compound  symmetry  system  method  result
trigonal ZnGaON  P3m1, trigonal  -  HSE06 with spin-orbit coupling where it matters, at 300 K  HSE06 electron DOS mass 0.22 m_0
hexagonal Li2TaNbO4  P-6m2, hexagonal  temperature: 300  Boltzmann equation in PET-MAD, on a structure that the potential relaxed and DFT didn't  mean lattice thermal conductivity κ_L at 300 K (BTE, machine learning potential) 14.86 W/(m·K); phonon thermal conductivity in the direction of highest conductivity at 300 K from Boltzmann transport calculations with an ML potential 20.09 W/(m·K); smallest eigenvalue of κ_lat (ML potential, phonon BTE, T = 300 K) 4.40 W/(m·K); κ_ph anisotropy ratio (max/min, 300 K, MLFF + BTE) 4.56; isotopically pure mean κ_L at 300 K (MLIP, BTE) 14.92 W/(m·K); average phonon broadening relative to mode frequency at 300 K from the BTE with a machine-learning force field 2.30 %
tetragonal CuBe2BS4  I-4, tetragonal  carriers: electrons  a model fitted to full electron-phonon transport (PBEsol, on bands fitted to HSE06's, with spin-orbit coupling)  optimized power factor S²σ for electron doping (directional mean, model calibrated on full matrix elements) 21 μW/(cm K²)
trigonal Ni3W4S8Br6  P312, trigonal  -  r2SCAN+rVV10  formation energy -0.8 eV/atom